[DFT-HSE06] orthorhombic Hf₂ON₂ (space group Immm): net magnetic moment μ = 0.00 μB/atom
[DFT-r2SCAN] CaScCF (space group P63mc): formation energy = -1.79 eV/atom
[a fit to the RPA's screening (on r2SCAN's bands)] orthorhombic aluminium orthophosphate (space group Pnma): inverse screening length μ = 1.47 Å⁻¹
[r2SCAN+U] monoclinic CeCoInCl₆ (space group Pc): net magnetic moment μ = 0.00 μB/atom
[r2SCAN+rVV10] monoclinic Ta₂WO₇ (space group P2₁/c): formation energy = -2.82 eV/atom
[DFT-r2SCAN] ReO3-type aluminium trifluoride: r2SCAN-calculated ε_inf = 1.85
[DFT-r2SCAN] LiGdHfO4 (space group I-4m2): formation energy = -3.29 eV/atom
[DFT-r2SCAN] monoclinic Ca₂ZrO₄ (space group P2₁/c): average volume per atom = 14.1 Å³ per atom
[DFT-r2SCAN] Sr3Au2O4 (space group Pnma): density ρ = 7.12 g/cm³, signed distance to the hull of all other phases (positive above) = 50 meV atom⁻¹, atomization energy per atom = 4.67 eV/atom
[DFT-r2SCAN] (010) triclinic GdRuO₄ surface (space group P1̄): γ_surf = 1.16 J m⁻²
[r2SCAN+U] orthorhombic AlGeBO₅ (space group Pnnm): formation energy = -2.59 eV/atom
[DFT-r2SCAN] orthorhombic CrAgGe₂ (space group Cmmm): formation energy = 0.04 eV/atom
[DFT-r2SCAN] SrCd2O3 (space group P-3m1): compression modulus = 126 GPa
[DFT-r2SCAN] orthorhombic Ti₇Mn₂Cu₃O₂ (space group Imma): formation energy = -0.92 eV/atom
[DFT-r2SCAN] orthorhombic NbCu₄ (space group Pmma): formation energy = 0.00 eV/atom
[r2SCAN+rVV10] YNiTiS5 (space group P4/nmm): formation energy = -1.14 eV/atom